Computed values

Compound, System, Method, Remark, Transition level above valence band of Si (+1/0) [eV], Transition level below conduction band of Si (+1/0) [eV], Transition level above valence band of amorphous SiO2 (+1/0) [eV], Transition level below conduction band of amorphous SiO2 (+1/0) [eV]
an O vacancy near the interface of SiO2 on Si(110), "3.5 Å into the amorphous SiO2 from interface 1, at a site bonded to 2 Si", hybrid DFT (HSE06), one site in one model; one charge is only metastable; this method missed its lab check, -1.76, 2.89, 1.77, 5.70